{"compound": "aqueous [PbCl3]⁻", "system": "trigonal pyramidal, singlet", "method": "B3LYP-D4/C-PCM with no outer waters", "bond distance between Pb and Cl [angstrom]": 2.699}
{"compound": "[PbCl2(H2O)](aq)", "system": "trigonal pyramidal, singlet", "method": "B3LYP-D4/C-PCM with no outer waters", "bond distance between Pb and Cl [angstrom]": 2.661, "Pb–OH2 bond length [angstrom]": 2.533}